Relaxed structures from a DFT study of Na on Zn's site at the perfect screw dislocation in ZnTe (F-43m)

They can include metastable forms and reference structures, such as a clean host or a free molecule. Learned potentials proposed many of the starting structures, and made any amorphous part.

The defect in the dipole's cell (NaTe288Zn287, charge -1), relaxed in r2SCAN:
576
Lattice="22.9788 -21.1906 2.1604 22.2197 21.1906 -2.162 0 0 17.2967" pbc="T T T"
Zn 32.453 11.061 -1.014
Te 14.901 10.079 -0.884
Te 29.928 10.245 -0.801
Zn 17.406 10.953 -0.705
Te 17.406 13.589 -0.704
Zn 27.398 14.605 -0.669
Te 19.938 6.567 -0.571
Te 27.439 6.67 -0.585
Te 22.42 10.133 -0.609
Zn 24.909 11.049 -0.632
Te 24.907 13.697 -0.587
Zn 19.887 14.512 -0.585
Zn 22.425 7.486 -0.532
Zn 19.963 3.922 -0.38
Zn 27.459 4.024 -0.381
Te 19.872 17.152 -0.444
Zn 22.34 18.076 -0.395
Te 24.983 3.103 -0.313
Te 22.252 20.718 -0.107
Zn 25.067 0.47 0.022
Te 15.215 -0.556 0.148
Te 29.95 -0.436 0.088
Zn 17.659 0.372 0.05
Zn 22.715 -3.121 0.33
Te 6.11 3.16 0.338
Te 27.76 -3.948 0.44
Zn 15.24 -3.172 0.558
Zn 30.288 -3.111 0.552
Zn 38.71 3.806 0.56
Zn 8.558 4.107 0.636
Te 32.835 -7.486 0.849
Te 8.599 6.728 0.758
Te 36.174 2.989 0.936
Zn 12.753 -6.664 0.969
Te 12.75 -4.032 0.971
Zn 33.734 7.508 1.022
Te 11.123 10.151 1.014
Zn 35.363 -6.672 1.129
Te 35.398 -4.052 1.079
Zn 35.697 0.301 1.062
Zn 11.132 7.504 1.121
Te 33.718 10.164 1.105
Zn 13.643 10.987 1.243
Te 10.229 -7.478 1.253
Te 31.186 6.773 1.326
Zn 37.908 -3.153 1.427
Te 13.693 2.947 1.407
Te 16.17 6.529 1.44
Zn 28.67 11.103 1.392
Zn 16.153 14.487 1.447
Zn 7.669 -3.076 1.544
Zn 31.182 4.171 1.533
Te 18.666 10.077 1.474
Te 26.179 10.189 1.52
Zn 21.155 10.995 1.549
Te 28.676 13.75 1.463
Zn 16.18 3.869 1.631
Te 23.694 6.622 1.639
Zn 18.666 7.43 1.567
Zn 26.18 7.542 1.578
Te 21.153 13.641 1.575
Zn 23.638 14.557 1.591
Te 5.16 -3.933 1.658
Te 23.616 17.205 1.742
Te 21.244 3.049 1.818
Te 28.731 3.109 1.775
Zn 23.718 3.977 1.828
Te 7.429 -0.407 1.964
Zn 40.229 0.326 2.004
Te 37.879 -0.674 2.077
Zn 2.479 0.47 2.068
Te 18.912 -0.517 2.238
Te 26.29 -0.455 2.223
Zn 13.825 0.317 2.207
Zn 21.367 0.415 2.179
Na 31.805 0.802 2.318
Zn 28.722 0.454 2.363
Zn 9.691 0.7 2.442
Te 21.603 -18.148 2.475
Zn 24.069 -17.213 2.454
Te 23.977 -4 2.516
Zn 18.977 -3.158 2.532
Zn 4.837 4.044 2.514
Te 24.06 -14.567 2.637
Zn 26.466 -3.099 2.566
Te 40.051 2.959 2.635
Zn 19.011 -13.78 2.72
Zn 26.543 -13.645 2.694
Te 26.555 -10.999 2.748
Zn 21.516 -10.208 2.723
Te 21.519 -7.557 2.692
Zn 24.008 -6.647 2.674
Te 16.501 -4.066 2.711
Te 19.027 -11.121 2.805
Te 29.065 -7.444 2.799
Zn 16.512 -6.705 2.826
Te 31.62 -3.888 2.781
Te 9.871 3.26 2.828
Te 16.52 -14.694 2.867
Zn 29.052 -10.088 2.876
Zn 14.017 -10.206 3.038
Zn 31.579 -6.539 2.956
Te 14.012 -7.561 3.095
Zn 34.961 4.067 3.102
Zn 11.51 -3.083 3.165
Zn 34.221 -3.042 3.186
Te 34.268 -0.445 3.204
Te 34.999 6.698 3.167
Te 36.625 -7.568 3.331
Te 12.399 6.585 3.34
Zn 32.454 11.065 3.311
Te 11.65 -0.491 3.436
Te 14.901 10.084 3.44
Zn 8.969 -6.569 3.461
Zn 12.445 3.934 3.455
Zn 29.932 7.595 3.537
Te 29.934 10.236 3.529
Te 8.98 -3.91 3.632
Te 32.485 3.328 3.592
Zn 14.915 7.438 3.561
Zn 17.406 10.956 3.618
Te 17.408 13.595 3.618
Te 39.117 -4.083 3.677
Te 27.448 6.669 3.731
Te 22.424 10.132 3.713
Zn 24.914 11.048 3.69
Te 24.911 13.696 3.736
Zn 19.89 14.513 3.738
Zn 27.402 14.604 3.654
Te 19.942 6.566 3.752
Zn 22.428 7.486 3.789
Zn 41.572 -3.159 3.891
Zn 3.875 -3.07 3.86
Te 17.487 2.997 3.857
Zn 19.965 3.921 3.944
Zn 27.465 4.023 3.909
Te 19.873 17.156 3.877
Zn 22.344 18.077 3.928
Te 24.988 3.098 4.007
Te 41.524 -0.515 4.175
Te 3.74 -0.424 4.191
Zn 6.171 0.546 4.182
Te 22.254 20.72 4.22
Zn 43.966 0.409 4.252
Te 22.613 -0.476 4.372
Zn 17.66 0.373 4.377
Zn 25.068 0.462 4.359
Te 15.216 -0.555 4.473
Te 30.126 -0.377 4.485
Te 25.354 -18.085 4.587
Zn 20.296 -17.283 4.677
Te 20.241 -4.033 4.707
Zn 22.72 -3.118 4.657
Te 6.109 3.16 4.662
Zn 22.782 -13.71 4.81
Te 27.752 -3.956 4.756
Zn 30.232 -2.987 4.811
Te 20.298 -14.629 4.857
Te 27.817 -14.508 4.856
Te 22.789 -11.061 4.881
Zn 25.279 -10.148 4.901
Te 25.281 -7.502 4.85
Zn 20.265 -6.677 4.852
Zn 27.777 -6.596 4.93
Zn 15.241 -3.171 4.883
Zn 38.743 3.835 4.866
Zn 17.784 -10.218 4.984
Te 17.778 -7.574 4.977
Zn 8.558 4.108 4.959
Zn 15.301 -13.727 5.063
Zn 30.303 -13.599 5.055
Te 30.318 -10.962 5.063
Te 8.6 6.729 5.082
Te 15.286 -11.079 5.17
Te 32.839 -7.473 5.169
Zn 35.687 0.432 5.163
Te 36.188 3.071 5.202
Zn 32.838 -10.121 5.289
Zn 12.754 -6.662 5.293
Te 12.751 -4.03 5.295
Te 11.124 10.154 5.336
Te 35.384 -4.024 5.417
Zn 11.133 7.506 5.444
Zn 33.714 7.547 5.369
Te 33.714 10.193 5.447
Zn 35.367 -6.659 5.453
Te 10.23 -7.475 5.577
Zn 13.643 10.99 5.566
Te 13.691 2.947 5.73
Zn 31.173 4.118 5.725
Te 31.188 6.754 5.685
Zn 28.674 11.101 5.716
Zn 37.868 -3.141 5.821
Te 16.17 6.529 5.763
Te 18.669 10.074 5.792
Te 26.182 10.187 5.842
Te 28.678 13.749 5.788
Zn 16.145 14.491 5.758
Zn 7.672 -3.077 5.866
Zn 18.667 7.428 5.888
Zn 26.185 7.538 5.893
Zn 21.157 10.993 5.87
Te 21.158 13.64 5.895
Zn 23.642 14.556 5.912
Te 5.162 -3.934 5.98
Zn 16.179 3.869 5.954
Te 23.698 6.622 5.961
Te 21.246 3.049 6.142
Te 28.721 3.154 6.085
Zn 23.721 3.977 6.144
Te 23.621 17.204 6.063
Te 37.847 -0.531 6.341
Te 7.429 -0.408 6.287
Zn 40.289 0.401 6.361
Zn 2.482 0.472 6.392
Zn 13.823 0.318 6.53
Zn 21.37 0.416 6.506
Zn 28.754 0.509 6.475
Te 18.915 -0.515 6.565
Te 26.313 -0.433 6.556
Te 21.614 -18.142 6.79
Zn 24.08 -17.208 6.774
Te 23.99 -3.989 6.842
Zn 9.69 0.7 6.765
Zn 4.838 4.044 6.839
Zn 18.979 -3.156 6.857
Zn 26.479 -3.074 6.872
Te 24.065 -14.562 6.958
Zn 19.023 -13.766 7.045
Zn 26.548 -13.642 7.017
Zn 21.524 -10.199 7.048
Te 21.526 -7.548 7.016
Zn 24.015 -6.637 6.997
Te 16.503 -4.062 7.037
Te 40.085 3.009 6.95
Te 19.035 -11.109 7.129
Te 26.558 -10.996 7.071
Te 29.066 -7.441 7.121
Te 31.583 -3.893 7.073
Te 16.53 -14.671 7.186
Zn 29.054 -10.086 7.2
Zn 16.516 -6.7 7.152
Te 9.87 3.26 7.152
Zn 31.581 -6.546 7.281
Zn 14.019 -10.195 7.365
Te 14.014 -7.552 7.422
Zn 35.031 4.023 7.425
Zn 11.51 -3.082 7.49
Zn 34.123 -3.121 7.53
Te 34.338 -0.474 7.459
Te 34.981 6.659 7.492
Te 36.619 -7.561 7.656
Te 12.398 6.584 7.663
Zn 32.449 11.076 7.65
Zn 8.97 -6.569 7.786
Te 11.649 -0.49 7.761
Zn 12.444 3.933 7.778
Te 14.9 10.083 7.761
Te 32.452 3.315 7.909
Zn 14.915 7.437 7.884
Zn 29.925 7.602 7.863
Te 29.932 10.241 7.862
Zn 17.406 10.952 7.932
Te 17.409 13.59 7.923
Te 39.115 -4.064 8.004
Te 8.982 -3.91 7.956
Te 22.424 10.133 8.036
Zn 24.914 11.047 8.011
Zn 27.403 14.604 7.977
Te 19.941 6.566 8.074
Te 27.442 6.683 8.062
Zn 22.427 7.486 8.109
Te 24.913 13.696 8.059
Zn 19.891 14.51 8.057
Zn 41.587 -3.154 8.21
Zn 3.879 -3.07 8.182
Zn 32.252 0.766 8.169
Te 17.485 2.998 8.18
Zn 27.454 4.039 8.218
Te 19.879 17.152 8.193
Zn 22.349 18.077 8.248
Te 24.985 3.105 8.332
Zn 19.963 3.922 8.265
Te 41.521 -0.513 8.511
Te 3.741 -0.425 8.514
Zn 6.173 0.545 8.506
Te 22.254 20.718 8.542
Zn 36.585 0.316 8.642
Zn 43.971 0.416 8.575
Te 22.623 -0.471 8.7
Te 30.039 -0.406 8.736
Zn 17.657 0.373 8.7
Zn 25.078 0.47 8.679
Te 15.214 -0.555 8.797
Te 25.355 -18.084 8.912
Zn 20.338 -17.261 8.992
Te 20.244 -4.031 9.032
Zn 22.723 -3.114 8.979
Te 6.108 3.159 8.988
Zn 22.797 -13.698 9.134
Te 27.774 -3.929 9.078
Te 20.313 -14.612 9.18
Te 27.817 -14.508 9.18
Te 22.799 -11.049 9.206
Zn 25.289 -10.136 9.225
Te 25.292 -7.488 9.174
Zn 20.266 -6.677 9.176
Zn 15.241 -3.17 9.208
Zn 30.297 -3.07 9.18
Zn 38.767 3.873 9.187
Zn 17.781 -10.223 9.308
Te 17.777 -7.577 9.302
Zn 27.788 -6.581 9.252
Zn 8.557 4.105 9.284
Zn 15.291 -13.743 9.388
Zn 30.303 -13.601 9.38
Te 30.317 -10.964 9.387
Te 36.288 2.951 9.432
Te 8.598 6.726 9.407
Te 15.28 -11.092 9.494
Te 32.835 -7.479 9.494
Zn 32.836 -10.127 9.614
Zn 12.755 -6.659 9.621
Te 12.751 -4.028 9.622
Zn 33.724 7.528 9.704
Te 11.121 10.147 9.66
Zn 35.36 -6.654 9.782
Te 35.354 -4.023 9.759
Zn 11.131 7.5 9.768
Te 33.715 10.175 9.774
Te 10.229 -7.467 9.91
Zn 13.64 10.983 9.889
Te 31.191 6.741 10.007
Zn 28.668 11.107 10.044
Te 13.691 2.946 10.054
Zn 31.156 4.114 10.11
Te 16.169 6.528 10.085
Te 18.667 10.074 10.112
Te 28.675 13.753 10.116
Zn 16.151 14.448 10.077
Zn 37.863 -3.186 10.165
Zn 7.673 -3.078 10.191
Zn 18.666 7.428 10.21
Zn 26.174 7.548 10.221
Te 26.176 10.194 10.169
Zn 21.155 10.992 10.192
Te 21.156 13.638 10.216
Zn 23.641 14.554 10.234
Te 5.164 -3.934 10.303
Zn 16.179 3.868 10.278
Te 23.69 6.627 10.287
Te 28.708 3.162 10.409
Te 23.622 17.202 10.384
Te 21.241 3.051 10.465
Zn 23.712 3.983 10.465
Te 7.431 -0.408 10.609
Te 37.859 -0.593 10.702
Zn 40.286 0.36 10.723
Zn 2.481 0.472 10.714
Zn 21.364 0.417 10.826
Zn 28.794 0.545 10.848
Te 18.912 -0.517 10.887
Te 26.35 -0.425 10.871
Zn 13.823 0.317 10.856
Te 21.616 -18.138 11.119
Zn 24.084 -17.208 11.101
Zn 9.691 0.699 11.088
Te 23.998 -3.983 11.165
Zn 18.979 -3.158 11.181
Zn 26.486 -3.071 11.2
Zn 4.835 4.042 11.165
Te 24.066 -14.562 11.284
Zn 26.548 -13.643 11.342
Te 21.531 -7.543 11.34
Zn 24.021 -6.631 11.321
Te 40.076 2.987 11.274
Zn 19.039 -13.754 11.37
Te 26.556 -10.997 11.396
Zn 21.53 -10.192 11.373
Te 29.059 -7.446 11.446
Te 16.503 -4.066 11.361
Te 31.585 -3.914 11.428
Te 16.546 -14.652 11.509
Te 19.039 -11.101 11.454
Zn 29.051 -10.091 11.525
Zn 16.514 -6.705 11.477
Te 9.87 3.259 11.476
Zn 31.575 -6.571 11.611
Zn 14.019 -10.204 11.692
Te 14.013 -7.561 11.747
Te 34.284 -0.503 11.729
Zn 35.064 3.91 11.72
Zn 11.509 -3.083 11.816
Te 34.996 6.575 11.791
Zn 34.12 -3.1 11.914
Te 36.615 -7.57 11.98
Te 12.397 6.581 11.988
Zn 32.451 11.062 11.976
Zn 8.968 -6.566 12.117
Te 11.649 -0.49 12.088
Zn 12.444 3.931 12.103
Te 14.9 10.077 12.084
Te 32.463 3.266 12.243
Zn 14.914 7.432 12.207
Zn 29.92 7.597 12.185
Te 29.93 10.235 12.181
Te 39.137 -4.12 12.308
Te 8.98 -3.908 12.284
Zn 17.408 10.942 12.259
Zn 24.908 11.049 12.34
Te 17.413 13.576 12.251
Zn 27.396 14.609 12.303
Te 19.937 6.569 12.4
Te 27.435 6.684 12.384
Zn 22.422 7.488 12.437
Te 22.419 10.135 12.362
Te 24.907 13.697 12.386
Zn 19.892 14.505 12.381
Zn 41.592 -3.165 12.529
Zn 3.88 -3.07 12.505
Te 17.485 2.997 12.505
Te 19.883 17.145 12.516
Zn 32.288 0.708 12.609
Zn 19.963 3.923 12.592
Zn 27.434 4.046 12.551
Zn 22.35 18.073 12.571
Te 24.973 3.103 12.652
Te 41.537 -0.533 12.848
Te 3.744 -0.425 12.835
Zn 6.176 0.545 12.828
Zn 43.974 0.411 12.902
Te 22.268 20.714 12.862
Te 22.621 -0.474 13.014
Zn 36.473 0.237 12.999
Zn 17.657 0.373 13.024
Zn 25.075 0.467 12.985
Te 15.214 -0.557 13.122
Te 30.027 -0.411 13.09
Te 25.352 -18.085 13.241
Zn 20.326 -17.273 13.325
Zn 22.723 -3.116 13.302
Te 6.108 3.158 13.312
Te 20.243 -4.034 13.355
Te 27.763 -3.937 13.408
Te 20.309 -14.621 13.507
Te 27.814 -14.51 13.506
Zn 22.793 -13.703 13.46
Te 22.795 -11.054 13.531
Te 25.288 -7.492 13.5
Zn 20.263 -6.68 13.5
Zn 15.24 -3.173 13.532
Zn 30.281 -3.086 13.523
Zn 38.753 3.843 13.52
Zn 17.776 -10.231 13.635
Zn 25.285 -10.141 13.55
Te 17.774 -7.584 13.627
Zn 27.785 -6.59 13.582
Zn 8.557 4.104 13.608
Zn 15.288 -13.762 13.716
Zn 30.3 -13.605 13.705
Te 30.313 -10.969 13.712
Te 8.597 6.725 13.731
Te 15.275 -11.108 13.819
Te 32.834 -7.492 13.82
Te 36.277 2.904 13.777
Zn 32.834 -10.138 13.94
Zn 12.753 -6.666 13.945
Te 12.749 -4.034 13.946
Zn 33.742 7.482 14.012
Te 11.121 10.144 13.987
Zn 35.358 -6.664 14.111
Te 35.372 -4.043 14.089
Zn 11.131 7.498 14.093
Te 33.719 10.14 14.089
Te 10.229 -7.478 14.234
Zn 13.642 10.976 14.214
Te 31.191 6.742 14.321
Zn 37.901 -3.178 14.434
Te 13.691 2.946 14.379
Zn 31.15 4.124 14.421
Te 16.168 6.528 14.412
Te 18.664 10.076 14.445
Zn 28.663 11.109 14.361
Te 28.672 13.755 14.436
Zn 16.157 14.449 14.405
Zn 7.669 -3.075 14.517
Zn 18.665 7.43 14.539
Te 26.175 10.189 14.494
Zn 21.152 10.994 14.521
Te 21.152 13.64 14.547
Te 5.159 -3.931 14.63
Zn 16.178 3.868 14.603
Te 23.689 6.624 14.612
Zn 26.173 7.54 14.553
Zn 23.636 14.557 14.563
Te 28.696 3.175 14.73
Te 23.616 17.204 14.714
Te 21.243 3.049 14.791
Zn 23.716 3.98 14.797
Te 7.428 -0.406 14.936
Te 37.79 -0.672 15.019
Zn 40.183 0.293 15.023
Zn 2.49 0.471 15.037
Zn 21.368 0.415 15.148
Te 18.914 -0.518 15.21
Te 26.309 -0.437 15.189
Zn 13.823 0.317 15.179
Zn 28.721 0.565 15.154
Zn 24.072 -17.212 15.43
Zn 9.69 0.699 15.414
Te 21.604 -18.146 15.453
Te 23.989 -3.99 15.49
Zn 18.976 -3.159 15.504
Zn 26.479 -3.084 15.534
Zn 4.835 4.042 15.488
Te 24.061 -14.566 15.61
Zn 24.014 -6.639 15.647
Te 40.037 2.945 15.614
Zn 19.027 -13.768 15.697
Zn 26.544 -13.646 15.667
Te 26.554 -11 15.721
Zn 21.523 -10.2 15.698
Te 21.524 -7.55 15.665
Te 16.5 -4.07 15.685
Te 31.601 -3.909 15.748
Te 16.536 -14.676 15.837
Te 19.032 -11.112 15.779
Zn 29.05 -10.092 15.849
Te 29.062 -7.446 15.772
Zn 16.511 -6.71 15.8
Te 9.87 3.259 15.8
Zn 31.582 -6.567 15.934
Zn 14.015 -10.215 16.016
Te 14.011 -7.57 16.071
Zn 11.508 -3.083 16.138
Zn 35.014 3.843 16.055
Te 34.982 6.534 16.12
Zn 34.141 -3.059 16.215
Te 34.382 -0.454 16.151
Te 36.623 -7.582 16.302
Te 12.398 6.582 16.313
Zn 8.966 -6.566 16.437
Te 11.649 -0.491 16.41
Zn 12.445 3.932 16.428
Zn 14.915 7.435 16.534
Zn 29.911 7.611 16.496
Te 39.148 -4.128 16.617
Te 8.979 -3.909 16.606
Zn 32.174 0.635 16.576
Te 32.409 3.231 16.552
Zn 3.874 -3.07 16.833
Te 17.486 2.997 16.829
Zn 41.591 -3.169 16.853
Te 41.541 -0.534 17.135
Te 3.742 -0.424 17.165
Zn 43.973 0.406 17.211
Zn 6.173 0.545 17.156
Te 22.615 -0.477 17.341
Te 25.352 -18.087 17.564
Zn 20.284 -17.296 17.659
Te 20.236 -4.039 17.678
Te 20.296 -14.638 17.832
Te 27.814 -14.51 17.83
Zn 22.78 -13.714 17.785
Te 25.283 -7.5 17.824
Zn 20.257 -6.686 17.825
Te 22.789 -11.063 17.854
Zn 25.28 -10.148 17.875
Zn 27.78 -6.597 17.907
Zn 15.27 -13.783 18.041
Zn 30.3 -13.604 18.028
Te 30.314 -10.968 18.035
Zn 17.767 -10.241 17.959
Te 17.769 -7.592 17.95
Te 15.268 -11.124 18.143
Zn 32.834 -10.132 18.264
